Calculated properties

r2SCAN ΔSCF run on 2H-molybdenum disulfide, O-on-S substitution paired with a Ti-on-Mo substitution, 2H polytype, at the measured lattice, charge 0, atom: Mo with 1 O at 2.05 Å and 5 S at 2.39 to 2.41 Å, 2.0 Å from the defect (remark: such values missed their lab check, which had only other elements) finished: ΔBE(Mo 3d) vs. defect-free bulk = -0.04 eV, initial-state contribution to the Mo 3d core-level shift relative to the perfect crystal = 0.04 eV, screening contribution to the Mo 3d binding-energy shift with respect to the pristine crystal = -0.08 eV